Calculated properties

With r²SCAN, we obtain for a Ga atom (bonded to 4 O at 1.81 to 1.92 Å) (the lower in coupling of 2 such) in Ga2O3 in the amorphous phase (melt-quench model no. 8, without defects) (remark: such values missed their lab check; a learned potential made the glass; the sign means little, as η is near 1) a ⁷¹Ga C_Q of -17.8 MHz and an electric field gradient asymmetry parameter of 0.91.
Calculations on a Ga atom (bonded to 4 O; 3.90 Å from the defect) at interstitial H (charge +1; as a hydroxyl; nearest metals Ga at 2.3 Å, Ga at 2.8 Å, Ga at 2.9 Å, Zn at 2.9 Å and Ga at 3.1 Å) in non-crystalline Ga-Zn oxide of metal composition Ga:Zn = 5:1 with HSE06 on r2SCAN geometries (remark: such values missed their lab check; a learned potential made the glass) yield a ⁷¹Ga C_Q of -20.3 MHz.
With LAK on r2SCAN geometries, we obtain for a Ga atom (bonded to 4 O; 3.16 Å from the defect) (the higher in coupling of 2 such) at an O vacancy with two H 4.2 and 7.2 Å away (charge +2; as one H on metal and a hydroxyl; the missing O was bonded to 3 Ga; the metals nearest to the vacant site are Ga at 1.9 Å, Ga at 2.2 Å, Ga at 2.3 Å, Ga at 3.0 Å and Ga at 3.0 Å) in non-crystalline In-Ga oxide of metal composition In:Ga = 1:5 (remark: such values missed their lab check; a learned potential made the glass) a ⁷¹Ga C_Q of 17.6 MHz.